DFT results

Formula; Symmetry; System; Functional; ²⁷Al CQ [MHz]; Local spin population from Voronoi analysis [electrons]
wurtzite aluminum nitride; P63mc, hexagonal; (Ti_Al–Ge_Al) defect complex, charge -1, spin 1/2, about Cs symmetry, nucleus: Al with 4 N at 1.86 to 1.90 Å, 3.32 Å from the atom with the most spin, mean of 2 alike; r²SCAN on HSE06 geometries; -2.56; 0.006